Calculated properties

At the DFT (r2SCAN) level, the phosphorus-boron pair (P_Si–B_Si) in β-Si3N4 (charge 0, C1 symmetry, atom: the defect's B, with 4 N as neighbours) shows an Einstein wavenumber ν̃_E in the stiffest direction with the remaining atoms held fixed of 735 cm^-1, a middle principal Einstein frequency of the atom with the rest of the lattice held fixed of 728 cm^-1 and a single-atom vibrational frequency in the softest direction with all other atoms frozen of 577 cm^-1.
According to r2SCAN ΔSCF, Mg on Zn's site next to a vacancy of Zn in InGaZnO4 in P2/m (Ga and Zn ordered in rows, charge -2, atom: Ga with 5 O at 1.87 to 2.03 Å, 3.1 Å from the defect) (remark: such values missed their lab check, which had only other elements) has a Ga 2p core-electron binding energy shift (ΔCEBE) relative to the pristine lattice of -0.94 eV, an initial-state contribution to the Ga 2p core-level shift relative to the perfect crystal of -0.97 eV and a final-state relaxation contribution to the Ga 2p BE shift from the perfect-lattice value of 0.03 eV.
At the HISS level, substitutional Sn on an In site with added H near the amorphous HfO2/amorphous In2O3 interface (d_int = 0.3 Å (in a-In2O3, from interface #1)) (remark: one site in one model; its depth differs with its charge; not checked against measurements) shows a dissociation energy for release of a free H atom, E_F = E_VBM of a-In2O3 of 6.06 eV, a H binding energy with E_F at midgap of a-In2O3 (free-atom reference, positive = bound) of 4.57 eV and a binding energy E_b referenced to an isolated H atom, positive for a bound state, for the Fermi level at the conduction band minimum of amorphous In2O3 of 3.09 eV.
At the harmonic transition-state theory on RPBE//rev-vdW-DF2 level, the surface reaction Al(CH3CH(CH2)CH3)Cl(ads) → AlCl(ads) + CH3CH(CH2)CH3(ads) on aluminum-terminated Al3Ti(110) shows a log10(k_1/s⁻¹), forward step, T = 200 °C of 7.5, a log10(k_1/s⁻¹), forward step, T = 300 °C of 8.3, a log10(k_1/s⁻¹), forward step, T = 400 °C of 8.9 and a log10 of the backward rate constant in site⁻¹ s⁻¹ at 300 °C and unit coverages of 11.1.
According to optB88-vdW//rev-vdW-DF2, the reaction CH3C(O)2CHC(CH2)O* + O* → CH3C(O)2CHC(CH)O* + OH* on Ru(10-11) (remark: not checked against measurements) has a ΔE_rxn (species adsorbed separately) of 0.78 eV.
According to RPBE at r2SCAN's lattice, C on Si's site next to S on O's site in α-quartz SiO2 in P3221 (charge +1, C1 symmetry, local vibrational mode: the 2nd highest of 2) (remark: its lab check passed, but had no case like this) has a harmonic frequency ω of 1410 cm^-1.
At the r2SCAN+rVV10 with HSE06 band edges + a polaron self-interaction correction level, Cu on Cd's site in wurtzite CdSe in P63mc (in the growth that favours it most, with chemical potentials relative to the elements of -0.31 eV for Cu and -1.39 eV for Cd) (remark: not checked against measurements) shows an E_f(q = 0, E_F = E_VBM) of 0.50 eV and a ΔH_f (E_F = E_VBM + E_g/2) of 0.50 eV.
At the rev-vdW-DF2 level, the elementary step SiF3CH3* + * → SiF2CH3* + F* on Mo(110) (remark: not checked against measurements) shows a ΔE_rxn (species adsorbed separately) of -0.69 eV.
According to r2SCAN+rVV10, an m-Hf0.5Zr0.5O2 (-111) slab in vacuum (P21/c, 6 cation layers) (Hf and Zr in alternate planes, bare, doped with 2 La for Hf and 1 O vacancy per 44 Å² cell, dopants in the middle layers) (remark: not checked against measurements) has a ⟨ECoN⟩ of La of 6.65, an average length of the bonds formed by lanthanum of 2.407 Å, an average Bader effective charge of La of 2.12 e, a min. La–La pair distance of 3.63 Å, a nearest oxygen vacancy–lanthanum distance of 1.62 Å and an average change in bond vectors far from the dopants of 0.06 Å.
According to r2SCAN+rVV10, HfCp2Me2 adsorbed on hydroxylated monoclinic HfO2(-111), with 2.3 terminal OH and 2.3 bridging OH per nm² (0.76 intact molecules per nm²) has a minimum C-Hf distance between adsorbate C and surface Hf of 2.78 Å, a minimum H-Hf distance between adsorbate H and surface Hf of 2.35 Å and a largest Hf-C bond length change, adsorbed minus free molecule of -0.032 Å.
According to optB88-vdW//r2SCAN+rVV10, the reaction Ru(EtCp)2 → C14H17Ru* + H* (by C-H scission; Ru(EtCp)2 = bis(ethylcyclopentadienyl)ruthenium) at a full inhibitor layer of 3-hexyne (bound by hexyne → C6H9* + ½ H2; 2.7 per nm²) on bare Cu(111) (1.48 nm² cell) (remark: not checked against measurements; the inhibitors move aside, over an unknown barrier) has a ΔE_rxn (separated reactants → adsorbed products) of 0.41 eV.
At the ωB97M-V//ωB97X-D3(BJ) level, the gas-phase dissociative ionization e⁻ + Ru(CO)3(NCMe) → Ru(CO)3⁺ + MeCN + 2 e⁻ (NCMe: acetonitrile) (remark: not checked against measurements; far from the other functionals) shows a thermochemical threshold at 0 K of 8.50 eV.
According to r2SCAN+rVV10, one H2 molecule on free-standing monolayer 1H-WS2 with two S vacancies, one in each face and as close as they can be (dissociated and chemisorbed) (remark: one such state, which may not be the lowest) has a total magnetization of 0.00 μB.
According to DFT (r2SCAN), S substituting for Co at the coincidence interface of Si-terminated CoSi2(111) with Si-terminated 3C-SiC(111) (area per solute 1.10 nm², supercell with 9:13 surface cells, rotation angle 13.9°, in-plane strains in SiC of 1.5% and 1.5%) (remark: not checked against measurements; an idealized interface, with no sites tried inside the SiC) has a min E_seg vs. substitutional solute in bulk CoSi2 (E_seg < 0: segregation favored) of -0.52 eV.
At the rev-vdW-DF2//r2SCAN+rVV10 level, OH adsorbed on amorphous Si2N2O with 1.7 NH2, 3.4 OH and 3.4 NH per nm² (0.85 intact molecules per nm²) (remark: not checked against measurements; one small patch, and a learned potential made the glass; the surface is metastable, as it has a lower form; a bond of the surface opens) shows an adsorbate binding energy E_b (more negative = stronger binding) of -2.46 eV.
At the BEEF-vdW on rescaled rev-vdW-DF2 geometries level, inward diffusion of N at the Rh(110) surface (1.6 N atoms/nm², from its most stable site up to 2.15 Å deep to that 2.15 to 4.3 Å deep) (remark: run without spin, though it may be magnetic) shows an overall activation energy (no ZPE) of 2.16 eV.
According to B2GP-PLYP-D3(BJ)//ωB97X-D3(BJ), the gas-phase dissociative ionization e⁻ + 1,3-C4H6 → CH2CHCHCH⁺ (rearranged) + H + 2 e⁻ (parent molecule: 1,3-butadiene) (remark: this method's mean absolute error is over its lab check's limit) has a thermochemical threshold at 0 K of 11.62 eV.
According to r2SCAN+SOC, fluorite-type Al2Pt (remark: not checked against measurements) has a S_F, summed over both spins of 35.7 Å⁻², an average Fermi velocity of 10.4 ×10⁵ m/s and a g(E_F), electronic density of states per atom at the Fermi level of 0.380 states/(eV atom).
According to PBEsol on r2SCAN+rVV10 geometries, a shorted capacitor of wurtzite Al0.67Sc0.33N (0001) between Al(111) electrodes (8 cation planes thick, ordered alloy with zigzag chains of the rarer cation, fcc Al strained to fit the film, abrupt single-domain model, with 1/3 O added for each outermost cation at its top interface, polarized toward the top interface) (remark: the same calculation in HSE06 missed its lab check; an electrode reconstructed) has a conduction-band offset from the electrode Fermi level (P away from the interface) of 0.67 eV, an electron barrier Φ_e at the interface with positive bound polarization charge of 0.56 eV, a p-type SBH (polarization away from the interface) of 2.14 eV and a Schottky barrier for holes Φ_Bp (P toward the contact) of 2.25 eV.
According to RPBE ΔSCF on r2SCAN+rVV10 geometries, a Cl atom (bonded to Ti of the surface) of reacted SiCl4 (split into Cl3Si (on Si and Ti) and Cl (on Ti)) on bare C54-phase TiSi2(001) (at a coverage of 0.64/nm²) (remark: not checked against measurements; the thin slab distorts; the surface is metastable, as it has a lower form; other products may be lower) has a chemical shift of the chlorine 2p3/2 binding energy relative to chlorine bonded to silicon in SiCl4 vapour, corrected by adding the work function of the adsorbate-free surface of -4.85 eV.
At the RPBE on rescaled r2SCAN geometries level, an unsupported 0.68-nm-thick nanosheet with (110) faces, made of WSi2 in I4/mmm, No. 139 (3-atomic-layer slab, ordered F adsorption on the top side at a coverage of 5.6 × 10¹⁴ atoms/cm², conduction along [1-1-1] at 300 K) (remark: not checked against measurements) shows a ballistic conductance per unit width at E − E_F = -0.2 eV of 3.48 G₀/nm, a ballistic conductance per unit width at E − E_F = -0.1 eV of 5.15 G₀/nm, a ballistic conductance per unit width at E − E_F = +0.1 eV of 4.36 G₀/nm and a ballistic conductance per unit width at E − E_F = +0.2 eV of 4.10 G₀/nm.
At the PBE0-D3(BJ)//ωB97X-D3(BJ) level, gaseous Ni(acac)2 (name: bis(acetylacetonato)nickel) (remark: a ground state's spin is unsure) shows an E(triplet) − E(singlet) of 0.01 eV.
According to ωB97M-V/SMD//B3LYP-D4 with no outer waters and a literature proton hydration energy, the aqueous half-reaction [Cu(C3H3NS)(H2O)5]²⁺ + e⁻ ⇌ [Cu(C3H3NS)(H2O)3]⁺ + 2 H2O (ligand, in any protonation state: thiazole) (remark: this method missed its lab check; the method's mean absolute error on like measurements is 0.49 V) has an E°_red (vs. SHE) of 0.74 V.
At the optB88-vdW//r2SCAN+rVV10 level, the reaction OH* + aniline → NHPh* + H2O on a-Ta2O5 (4.7 OH/nm²) (1.27 nm² of surface per supercell) (remark: r2SCAN+rVV10 missed its lab check on barriers; one patch of a glass that a learned potential made; the slab has a lower form) shows an energy barrier with respect to the adsorbed state of 1.40 eV and a transition-state energy relative to the separated reactants of -0.18 eV.
According to PBEsol ΔSCF on r2SCAN+rVV10 geometries, a C atom (bonded to O and Cr, and to 2 Ru and Al of the surface; one of 4 alike) of intact adsorbed Cr(CO)6 on pristine RuAl(110) (at a coverage of 1.00/nm²) (remark: its lab check passed, but had no case like this; at best metastable, as a reacted form is lower) has a C 1s core-electron binding energy (CEBE) from E_F on a scale anchored to one measured line of 285.48 eV.
At the r2SCAN+rVV10//rev-vdW-DF2 level, Ni(cyclo[CCHCHCHCH])(CH2CHCH2) adsorbed on Al/Ni-terminated NiAl(110) precovered with 0.6 Ni(Cp) per nm² (slab area 1.64 × 10⁻¹⁴ cm² per cell) (remark: the same calculation in rev-vdW-DF2 missed its lab check on clean surfaces) shows a formation energy w.r.t. Ni(s) + CH4(g) + H2(g) of 9.62 eV.
At the transition-state theory on r2SCAN+rVV10 level, the reaction RuCp2 → Ru(C5H5)* + C5H5* (with further changes of bonds, opening one of the surface's Si-Si bonds; RuCp2 = bis(cyclopentadienyl)ruthenium) on Si(100) (2×1) reconstructed surface with every dimer atom capped by one H (surface cell area 1.18 nm², p = 10 Pa) (remark: this method missed its lab check on sticking probabilities; a higher saddle may lie on the way; other bonds change too; the product can fall back, so it assumes a further step that takes 1 s; the saddle covers only part of the step; with estimated vibrations) shows a log10 of net reaction events per site per second at 150 °C, disregarding competing reactions of -32.5, a log10 of net reaction events per site per second at 250 °C, disregarding competing reactions of -28.7, a log10 of net reaction events per site per second at 350 °C, disregarding competing reactions of -26.1 and a log10 of net reaction events per site per second at 450 °C, disregarding competing reactions of -24.2.
At the transition-state theory on ωB97M-V//r2SCAN+rVV10 level, the reaction MoO2Cl2 → MoO2Cl* + Cl* on amorphous MoO3 with 4.1 OH per nm² (a model of molybdenum's native oxide) (1.46 nm² cell, gas at 10 Pa) (remark: r2SCAN+rVV10 missed its lab check on sticking probabilities; a lower path may exist; from a constrained structure, not a true saddle; one patch of a glass that a learned potential made; the product can fall back, so it assumes a further step that takes 1 s; the product isn't quite the equation's; with estimated vibrations) shows a log10 of net reaction events per site per second at 150 °C, disregarding competing reactions of -10.1, a log10 of net reaction events per site per second at 250 °C, disregarding competing reactions of -10.8, a log10 of net reaction events per site per second at 350 °C, disregarding competing reactions of -11.2 and a log10 of net reaction events per site per second at 450 °C, disregarding competing reactions of -11.5.
At the HSE06 (partly with r2SCAN force constants) + T-matrix and Boltzmann transport level, selenium on the arsenic site (Se_As) in c-BAs (1×10²⁰ cm⁻³ of defects in the +1 charge state, neglecting phonon-carrier scattering) (remark: the same calculation in r2SCAN missed its lab check on dopants that give free carriers) shows a ⟨τ_ph-def⁻¹⟩ at 1.5 THz of 0.0062 ns⁻¹, a ⟨τ_ph-def⁻¹⟩ at 2 THz of 0.019 ns⁻¹, a ⟨τ_ph-def⁻¹⟩ at 3 THz of 0.10 ns⁻¹, a ⟨τ_ph-def⁻¹⟩ at 4 THz of 0.50 ns⁻¹, a ⟨τ_ph-def⁻¹⟩ at 6 THz of 3.2 ns⁻¹ and a ⟨τ_ph-def⁻¹⟩ at 8 THz of 9.3 ns⁻¹.
At the r2SCAN+rVV10 level, YAlO3 perovskite (Pnma symmetry, no applied stress) (remark: not checked against measurements) shows a normalised weight w_O at the valence band edge of 0.92, a normalised weight w_Y at the valence band edge of 0.07, an Y character of the CBM of 0.83 and an O character of the CBM of 0.17.
At the CCSD(T)//ωB97X-D3(BJ) level, the gas-phase dissociative ionization e⁻ + MnMe(CO) → MnMe + CO⁺ + 2 e⁻ (remark: not checked against measurements; spin-contaminated; a structure keeps a stray imaginary mode; a ground state's spin is unsure) shows a thermochemical threshold at 0 K of 14.53 eV.
At the LAK on r2SCAN geometries level, an O atom (bonded to 2 In and 2 Zn at 1.88 to 2.26 Å) in non-crystalline In–Ga–Zn oxide with [In]:[Ga]:[Zn] = 3:1:1 (pristine structure from quench run 3) (remark: such values missed their lab check; a learned potential made the glass) shows a ¹⁷O QCC (C_Q) of 2.22 MHz.